- polar orthorhombic HfO2 in Pca2_1, no. 29, Sr–Sr defect pair (Sr_Hf–Sr_Hf), charge 0, spin 1, about C1 symmetry, nucleus: O with 2 Hf at 2.02 to 2.07 Å, 1 O at 2.23 Å and 1 Sr at 2.57 Å, 3.14 Å from the atom with the most spin: PBEsol on HSE06 geometries (remark: the electron may be partly the host's own) a_iso(¹⁷O) -15.2 MHz, anisotropic ¹⁷O hyperfine coupling constant b (A∥ = a + 2b) -33.9 MHz, ¹⁷O quadrupolar coupling constant CQ -6.94 MHz, site spin magnetisation (Voronoi-cell integration) 0.443 electrons
- monoclinic ZrO2 in P21/c, Sc on Zr's site next to Ti on Zr's site, charge 0, spin 1/2, about C1 symmetry, nucleus: O with 3 Zr at 2.04 to 2.18 Å, 2.9 Å from the atom with the most spin: DD-PBE0 on HSE06 geometries (remark: a lower, rearranged state exists) a_iso(¹⁷O) -3.98 MHz, anisotropic ¹⁷O hyperfine coupling constant b (A∥ = a + 2b) -5.35 MHz, ¹⁷O quadrupolar coupling constant CQ -0.95 MHz, site spin magnetisation (Voronoi-cell integration) 0.030 electrons